First-principles data

* CHCHCHCH* → CHCHCCH* + H* on Hf/N-terminated HfN(100): r2SCAN+rVV10//rev-vdW-DF2 (remark: the same calculation in rev-vdW-DF2 missed its lab check) energy barrier for the surface reaction from the adsorbed initial state 1.31 eV
* the reaction Si(CH3)2(OCH(CH2N(CH3)2)(CH3))* → dmap* + Si(CH3)2* on Ni(111), dmap: 1-dimethylamino-2-propoxide: optB88-vdW//rev-vdW-DF2 (remark: the same calculation in rev-vdW-DF2 missed its lab check) energy barrier for the surface reaction from the adsorbed initial state 0.82 eV